Task: estimate the GGA-PBEsol result for a suspended (11-20)-oriented film, 0.74 nm in thickness, of Co [P63/mmc] (6 ML, T = 300 K, I ∥ [0001], atomic-sphere projection).
Answer: fraction of the ballistic conductance carried by layer 1 from the top 15.7 %, fraction of the ballistic conductance carried by layer 2 from the top 16.1 % and fraction of the ballistic conductance carried by layer 3 from the top 18.2 %

Q: What does r²SCAN give for a suspended (110)-oriented film, 1.05 nm in thickness, of AlRh [Pm-3m] (slab of 5 atomic layers, ordered O adlayer (8 atoms/nm²) on the top surface, 300 K, transport along [001], projected onto atomic spheres)?
A: The ballistic conductance projected onto the O adsorbate, normalized to the total is 5.3 %, the ballistic conductance projected onto layer 1 from the top (Al + Rh), normalized to the total is 26.3 %, the ballistic conductance projected onto layer 2 from the top (Al + Rh), normalized to the total is 18.2 %, the ballistic conductance projected onto layer 3 from the top (Al + Rh), normalized to the total is 12.2 %, the ballistic conductance projected onto layer 4 from the top (Al + Rh), normalized to the total is 14.2 % and the ballistic conductance projected onto layer 5 from the top (Al + Rh), normalized to the total is 23.9 %.

Task: estimate the r²SCAN result for a free-standing 0.97 nm diameter [110] nanowire of Ir [Fm-3m] (14 atoms per repeat, 300 K, current along the wire, by projection on atomic spheres) (remark: magnetic here, unlike the bulk, perhaps spuriously; functionals differ widely on its moments).
Answer: G_undercoordinated/G_total (ballistic) 75.0 %

Q: What does r²SCAN give for a free-standing [111] NW (diameter 1.27 nm) of Cu [Fm-3m] (periodic cell of 69 atoms, current parallel to the wire at 300 K, weighted by atomic-sphere projections)?
A: The G_undercoordinated/G_total (ballistic) is 58.0 %.

Q: What does r²SCAN give for a suspended (111)-oriented film, 1.9 nm in thickness, of Ag [Fm-3m] (8 ML, T = 300 K, I ∥ [10-1], atomic-sphere projection)?
A: The fraction of the ballistic conductance carried by layer 1 from the top is 12.5 %, the fraction of the ballistic conductance carried by layer 2 from the top is 12.4 %, the fraction of the ballistic conductance carried by layer 3 from the top is 12.6 % and the fraction of the ballistic conductance carried by layer 4 from the top is 12.5 %.

Task: estimate the r²SCAN result for a suspended (100)-oriented film, 2.9 nm in thickness, of Al2Cu [I4/mcm] (29-layer slab, Al-terminated on both sides, outermost Al–Al interlayer spacing 1.09 Å before relaxation, transport along [001] at 300 K, projected onto atomic spheres).
Answer: proportion of the total ballistic conductance G_bal in atomic plane 7 from the top (a plane of aluminum) 2.4 %, proportion of the total ballistic conductance G_bal in atomic plane 8 from the top (a plane of aluminum) 2.3 %, proportion of the total ballistic conductance G_bal in atomic plane 9 from the top (a plane of copper) 6.0 %, proportion of the total ballistic conductance G_bal in atomic plane 10 from the top (a plane of aluminum) 2.4 %, proportion of the total ballistic conductance G_bal in atomic plane 11 from the top (a plane of aluminum) 2.4 % and proportion of the total ballistic conductance G_bal in atomic plane 12 from the top (a plane of copper) 5.9 %

Q: What does r²SCAN give for a suspended (10-10)-oriented film, 3.05 nm in thickness, of Ru [P63/mmc] (26 atomic planes, top and bottom Ru-terminated, each 0.78 Å from the next plane inward as cut, 300 K, [1-210] transport direction, from projections on atom-centered spheres) (remark: magnetic here, unlike the bulk, perhaps spuriously; functionals differ widely on its moments)?
A: The fraction of the ballistic conductance carried by layer 19 from the top is 3.3 %, the fraction of the ballistic conductance carried by layer 20 from the top is 3.4 %, the fraction of the ballistic conductance carried by layer 21 from the top is 3.9 %, the fraction of the ballistic conductance carried by layer 22 from the top is 3.6 %, the fraction of the ballistic conductance carried by layer 23 from the top is 3.6 % and the fraction of the ballistic conductance carried by layer 24 from the top is 4.3 %.

Task: estimate the r²SCAN result for a free-standing 1.84 nm thick (111) film of CoSi2 [Fm-3m] (18 atomic layers, both faces Si-terminated and cut 0.77 Å above the next Co layer, 300 K, current along [10-1], by projection on atomic spheres).
Answer: proportion of the total ballistic conductance G_bal in atomic plane 7 from the top (a plane of silicon) 1.6 %, proportion of the total ballistic conductance G_bal in atomic plane 8 from the top (a plane of cobalt) 12.0 % and proportion of the total ballistic conductance G_bal in atomic plane 9 from the top (a plane of silicon) 1.4 %

Q: What does r²SCAN give for a suspended (111)-oriented film, 0.46 nm in thickness, of Mo [Im-3m] (5 ML, T = 300 K, I ∥ [10-1], atomic-sphere projection) (remark: very sensitive to the Fermi level)?
A: The fraction of the ballistic conductance carried by layer 1 from the top is 29.8 %, the fraction of the ballistic conductance carried by layer 2 from the top is 14.3 % and the fraction of the ballistic conductance carried by layer 3 from the top is 11.9 %.

Q: What does r²SCAN give for a suspended (001)-oriented film, 0.64 nm in thickness, of TiSi2 [Fddd] (shortest axis a, longest axis c, 3 layers of atoms topped by an ordered layer of adsorbed F with areal density 5.1 nm⁻², T = 300 K, J ∥ [1-10], weighted by projections on atomic spheres) (remark: magnetic here, unlike the bulk, perhaps spuriously; functionals differ widely on its moments)?
A: The ballistic conductance projected onto the F adsorbate, normalized to the total is 1.4 %, the ballistic conductance projected onto layer 1 from the top (Ti + Si), normalized to the total is 27.2 %, the ballistic conductance projected onto layer 2 from the top (Ti + Si), normalized to the total is 29.6 % and the ballistic conductance projected onto layer 3 from the top (Ti + Si), normalized to the total is 41.8 %.

Task: estimate the r²SCAN result for a suspended (0001)-oriented film, 0.72 nm in thickness, of TaN [P-6m2] (conduction along [11-20] at 300 K, decomposed by atomic-sphere projection, 5 layers of atoms, each face ending in tantalum) (remark: magnetic here, unlike the bulk, perhaps spuriously; functionals differ widely on its moments; another spin state competes).
Answer: proportion of the total ballistic conductance G_bal in atomic plane 1 from the top (a plane of tantalum) 45.2 %, proportion of the total ballistic conductance G_bal in atomic plane 2 from the top (a plane of nitrogen) 1.6 % and proportion of the total ballistic conductance G_bal in atomic plane 3 from the top (a plane of tantalum) 6.3 %

Q: What does r²SCAN give for a suspended (111)-oriented film, 1.89 nm in thickness, of ScAl3 [Pm-3m] (slab of 8 atomic layers, ordered F adlayer (3.5 atoms/nm²) on the top surface, 300 K, transport along [10-1], projected onto atomic spheres)?
A: The ballistic conductance projected onto layer 6 from the top (Al + Sc), normalized to the total is 10.3 %, the ballistic conductance projected onto layer 7 from the top (Al + Sc), normalized to the total is 13.7 % and the ballistic conductance projected onto layer 8 from the top (Al + Sc), normalized to the total is 15.3 %.

Q: What does r²SCAN give for a suspended (010)-oriented film, 0.67 nm in thickness, of NiSi [Pnma] (slab of 4 atomic layers, ordered N adlayer (3.5 atoms/nm²) on the top surface, 300 K, transport along [100], projected onto atomic spheres)?
A: The ballistic conductance projected onto the N adsorbate, normalized to the total is 1.6 %, the ballistic conductance projected onto layer 1 from the top (Ni + Si), normalized to the total is 19.5 %, the ballistic conductance projected onto layer 2 from the top (Ni + Si), normalized to the total is 21.6 %, the ballistic conductance projected onto layer 3 from the top (Ni + Si), normalized to the total is 24.0 % and the ballistic conductance projected onto layer 4 from the top (Ni + Si), normalized to the total is 33.3 %.

Q: What does GGA-PBEsol give for a free-standing 1.25 nm diameter [111] nanowire of Pt [Fm-3m] (55 atoms per repeat, 300 K, current along the wire, by projection on atomic spheres)?
A: The G_undercoordinated/G_total (ballistic) is 61.0 %.

Task: estimate the GGA-PBEsol result for a free-standing 4.99 nm thick (110) film of CoAl [Pm-3m] (25 atomic layers, 300 K, current along [001], by projection on atomic spheres).
Answer: ballistic conductance projected onto layer 13 from the top (Al + Co), normalized to the total 3.6 %

Q: What does r²SCAN give for a suspended (110)-oriented film, 1.9 nm in thickness, of AlRu [Pm-3m] (slab of 9 atomic layers, ordered H adlayer (7.9 atoms/nm²) on the top surface, 300 K, transport along [001], projected onto atomic spheres) (remark: a slightly lower magnetic state may exist)?
A: The ballistic conductance projected onto the H adsorbate, normalized to the total is 0.1 %, the ballistic conductance projected onto layer 1 from the top (Al + Ru), normalized to the total is 9.4 %, the ballistic conductance projected onto layer 2 from the top (Al + Ru), normalized to the total is 9.3 %, the ballistic conductance projected onto layer 3 from the top (Al + Ru), normalized to the total is 11.1 %, the ballistic conductance projected onto layer 4 from the top (Al + Ru), normalized to the total is 11.6 % and the ballistic conductance projected onto layer 5 from the top (Al + Ru), normalized to the total is 11.9 %.